First-principles data

ordered GaSe0.75S0.25, free-standing 2D crystal by DFT-r2SCAN (remark: doubtful) → electron affinity χ 3.69 eV
Bi2Te3, free-standing 2D crystal by DFT-PBEsol → electron affinity χ 4.44 eV
PtSe2, free-standing 2D crystal, +1% uniaxial strain in its plane, at right angles to a shortest lattice vector by LAK → electron affinity χ 4.38 eV
Sb2SnTe4, free-standing 2D crystal, +3% biaxial strain in its plane by DFT-r2SCAN → electron affinity χ 4.67 eV
GeSe, free-standing 2D crystal, +0.75% uniaxial strain along a shortest lattice vector by DFT-PBEsol → electron affinity χ 3.48 eV
ordered MoS1.5Se0.5, free-standing 2D crystal, -2.4% biaxial strain in its plane by BLYP (remark: doubtful) → electron affinity χ 3.94 eV
HfS2, free-standing 2D crystal by DFT-PBE → electron affinity χ 5.09 eV
CdPSe3, sheet, +4% biaxial strain in its plane by DFT (LDA) → electron affinity χ 5.06 eV
MgO3Sn2, free-standing 2D crystal, +4% uniaxial strain along a shortest lattice vector, other dimensions held by DFT (LDA) → electron affinity χ 2.77 eV
Mg2SnSe6O, sheet by r²SCAN+D3(BJ) (remark: doubtful) → electron affinity χ 4.61 eV
SnPtSe2S2, sheet, +4.5% biaxial strain in its plane by DFT-PBE → electron affinity χ 4.76 eV
GeTe, sheet by DFT-HSE06 → electron affinity χ 4.37 eV
InSe, free-standing 2D crystal, +1% uniaxial strain along a shortest lattice vector by DFT-PBE → electron affinity χ 3.92 eV
SbAlSe2Te, sheet by DFT-HSE06 (remark: doubtful) → electron affinity χ 4.07 eV
ordered Sn0.5Ge0.5Se, free-standing 2D crystal by DFT (LDA) (remark: doubtful) → electron affinity χ 3.85 eV
ordered W0.5Mo0.5Se2, free-standing 2D crystal, +1.6% biaxial strain in its plane by optB86b-vdW → electron affinity χ 4.16 eV
SnGeS2, sheet, -0.75% uniaxial strain in its plane, at right angles to a shortest lattice vector by HSE06@PBE → electron affinity χ 3.58 eV
IO3, free-standing 2D crystal by DFT-PBE → electron affinity χ 6.16 eV
HfSeTe, free-standing 2D crystal, +1.2% biaxial strain in its plane by DFT-PBE → electron affinity χ 4.72 eV
Cd2ZnCl6, sheet by DFT-PBEsol → electron affinity χ 4.03 eV
BN, sheet by HSE06@PBE → electron affinity χ 0.98 eV
Sb2Te3, sheet by DFT (LDA) → electron affinity χ 4.52 eV
GeSb2Se4, free-standing 2D crystal, +0.75% biaxial strain in its plane by MS2 (remark: doubtful) → electron affinity χ 4.84 eV
ordered Hf0.5Zr0.5S2, free-standing 2D crystal, on the lattice of HfTiS4 by DFT-r2SCAN → electron affinity χ 5.36 eV
SnO, sheet by DFT-r2SCAN → electron affinity χ 2.37 eV
SSeTi, free-standing 2D crystal, on the lattice of SnSSe by DFT-PBEsol → electron affinity χ 5.50 eV
GeBi2Te4, sheet, +3% biaxial strain in its plane by HSE06@PBE → electron affinity χ 4.42 eV
GeS, free-standing 2D crystal by WC → electron affinity χ 3.47 eV
CdGeBr6, sheet by DFT (LDA) → electron affinity χ 5.42 eV
Bi4GeSnTe8, free-standing 2D crystal, +1.2% biaxial strain in its plane by DFT-r2SCAN → electron affinity χ 4.41 eV
MoS2, free-standing 2D crystal, -1.2% biaxial strain in its plane by DFT-PBEsol → electron affinity χ 4.04 eV
CdI2, free-standing 2D crystal, +0.8% biaxial strain in its plane by PBE+D3 → electron affinity χ 3.90 eV